Simulation summary

r²SCAN+rVV10 gives Ge2Sb2Te5 (0001) on top of cubic GeTe (111) an ideal work of separation of 0.492 J/m2, a d_min (film–substrate) of 3.13 Å and an interfacial dipole shift of -0.231 eV.
r²SCAN+rVV10 with HSE06 band edges predicts that RbTmO2 (0001) with a ZnSe (110) overlayer, fit 2 (remark: 4f levels left out) has a valence band offset of ZnSe with respect to RbTmO2 of -1.74 eV and a conduction band offset of ZnSe with respect to RbTmO2 of -4.51 eV.